DFT-HSE06 predicts that Ga on C's site in C (Fd-3m) (charge 0, spin 1/2, about C3v symmetry, nucleus: C with 3 C at 1.49 to 1.50 Å and 1 Ga at 1.86 Å, with the most spin) has a smallest-magnitude principal component of the carbon-13 HFC tensor of 4.44 MHz, an intermediate-magnitude principal value of the ¹³C hyperfine tensor of 4.44 MHz, a largest-magnitude principal value of the ¹³C hyperfine tensor of 133 MHz and a core-polarization correction to the ¹³C Fermi-contact hyperfine coupling of -50.4 MHz.